r2SCAN+D4 predicts that the (11-20) surface of CdHgZn3Te5 (R3m) (4.4 Å film) has an electron affinity of 3.26 eV.